α-quartz SiO2 (P3221), N on O's site next to interstitial H
functional: HSE
pairing energy for p-type limit, EF = Ev (positive means attraction): -0.16 eV
pairing energy for EF = Ev + Eg/2 (positive means attraction): 3.70 eV
pairing energy for neutral pair from neutral constituents (positive means attraction): 5.53 eV

orthorhombic HfO₂ (Pca2₁, #29), Mg(Hf)–Mg(Hf)
functional: HSE
remark: the host may rearrange around Mg_Hf–Mg_Hf(0); the host may rearrange around Mg_Hf(0)
pairing energy for neutral pair from neutral constituents (positive means attraction): 1.49 eV